Calculated properties

Calculations on the (100) surface of TaFePt2 (I4/mmm) (5.7 Å film) with PBEsol yield a magnetic moment of 0.62 μB/atom.